At the r²SCAN level, a Zn atom (bonded to 4 O; 3.03 Å from the defect) (the lower in shift of 2 such) at interstitial H (charge -1; as H on metal; nearest metals Ga at 1.6 Å, Zn at 2.6 Å, Zn at 2.9 Å, Zn at 3.0 Å and Zn at 3.0 Å) in non-crystalline In–Ga–Zn oxide with [In]:[Ga]:[Zn] = 1:1:4 (remark: not checked against measurements; a learned potential made the glass; usually not the lowest form at this charge; without the cell's charged background, about 0.2 eV higher per unit of positive charge; with the core hole its sign may differ) shows a Zn 1s binding energy shift without final-state effects, relative to the Zn average in the defect-free film of -0.06 eV and an initial-state Zn 1s core-level binding energy shift relative to the same atom in the defect-free structure of 0.09 eV.

At the r²SCAN level, a Zn atom (bonded to 4 O; to 5 O without the defect; 2.26 Å from the defect) at an O vacancy (charge +2; the missing O was bonded to 2 In and 2 Zn; nearest metals Zn at 2.3 Å, Zn at 3.1 Å, In at 3.1 Å and In at 3.2 Å) in InGaZnO4 (amorphous, low density, 5.24 g/cm³) (remark: not checked against measurements; a learned potential made the glass; without the cell's charged background, about 0.2 eV higher per unit of positive charge; with the core hole its sign may differ) shows a Zn 1s binding energy shift without final-state effects, relative to the Zn average in the defect-free film of 0.30 eV and an initial-state Zn 1s core-level binding energy shift relative to the same atom in the defect-free structure of -0.12 eV.

According to r²SCAN, a Zn atom (bonded to 4 O; 3.45 Å from the defect) at an O vacancy (charge 0; the missing O was bonded to 1 In and 3 Zn; nearest metals Zn at 1.8 Å, Zn at 1.8 Å, Zn at 1.8 Å, In at 2.2 Å and Zn at 3.1 Å) in amorphous InZnO_x (In/Zn = 1/3) (remark: not checked against measurements; a learned potential made the glass; includes a lasting rearrangement of the glass; with the core hole its sign may differ) has a Zn 1s binding energy shift without final-state effects, relative to the Zn average in the defect-free film of -0.42 eV and an initial-state Zn 1s core-level binding energy shift relative to the same atom in the defect-free structure of -0.19 eV.

According to r²SCAN, a Zn atom (bonded to 4 O; to 5 O without the defect; 2.58 Å from the defect) at an O vacancy holding one H (charge -1; as H on metal; the missing O was bonded to 1 In, 2 Ga and 1 Zn; nearest metals Ga at 1.6 Å, In at 1.8 Å, Ga at 2.1 Å, Zn at 2.6 Å and Zn at 3.6 Å) in non-crystalline In–Ga–Zn oxide with [In]:[Ga]:[Zn] = 1:2:1 (remark: not checked against measurements; a learned potential made the glass; metals trap two of the electrons, and in HSE06 such forms are almost never as stable as charge +1; without the cell's charged background, about 0.2 eV higher per unit of positive charge; with the core hole its sign may differ) has a Zn 1s binding energy shift without final-state effects, relative to the Zn average in the defect-free film of 0.12 eV and an initial-state Zn 1s core-level binding energy shift relative to the same atom in the defect-free structure of 0.26 eV.

According to r²SCAN, a Zn atom (bonded to 5 O; 2.67 Å from the defect) at interstitial H (charge -1; as a hydroxyl; nearest metals Zn at 2.3 Å, Zn at 2.5 Å, Zn at 2.7 Å, In at 2.7 Å and In at 2.8 Å) in non-crystalline In–Ga–Zn oxide with [In]:[Ga]:[Zn] = 4:2:3 (remark: not checked against measurements; a learned potential made the glass; it may ionize in a larger cell; metals trap two of the electrons, and in HSE06 such forms are almost never as stable as charge +1; without the cell's charged background, about 0.2 eV higher per unit of positive charge; with the core hole its sign may differ) has a Zn 1s binding energy shift without final-state effects, relative to the Zn average in the defect-free film of -0.08 eV and an initial-state Zn 1s core-level binding energy shift relative to the same atom in the defect-free structure of 0.18 eV.

According to r²SCAN, a Zn atom (bonded to 4 O; 3.39 Å from the defect) at an O vacancy (charge 0; the missing O was bonded to 3 In and 1 Zn; nearest metals In at 2.0 Å, In at 2.4 Å, Zn at 2.6 Å, In at 2.8 Å and Zn at 3.4 Å) in amorphous InZnO_x (In/Zn = 1/1) (remark: not checked against measurements; a learned potential made the glass; with the core hole its sign may differ) has a Zn 1s binding energy shift without final-state effects, relative to the Zn average in the defect-free film of 0.65 eV and an initial-state Zn 1s core-level binding energy shift relative to the same atom in the defect-free structure of -0.20 eV.